Cu₃POSe₃ in Cm, conduction electrons
functional: r²SCAN with spin–orbit coupling
remark: The undoped crystal's own electrons and holes change the coefficient by 10 μV/K or more up to 10¹⁸ per cm³ at 600 K and up to 10¹⁹ at 900 K, and the second set's often at heavier doping and lower temperature too. Those values hang on the gap, and on giving electrons and holes the same relaxation time. r2SCAN usually makes a gap too narrow. HSE06 gives these bands a gap of 1.28 eV
max. power factor/τ (Seebeck magnitude ≥ 100 μV/K, T = 300 K): 2.4 ×10¹⁰ W/(m K² s)
max. power factor/τ (Seebeck magnitude ≥ 100 μV/K, T = 600 K): 24 ×10¹⁰ W/(m K² s)

Ba₂WO₅ in Pnma
functional: r2SCAN
rms vibrational amplitude of Ba in the a direction at 298 K: 0.098 Å
u_rms(Ba) along b at 298 K: 0.089 Å
u_rms,∥c(Ba, 298 K): 0.088 Å
rms vibrational amplitude of W in the a direction at 298 K: 0.071 Å
u_rms(W) along b at 298 K: 0.072 Å
u_rms,∥c(W, 298 K): 0.065 Å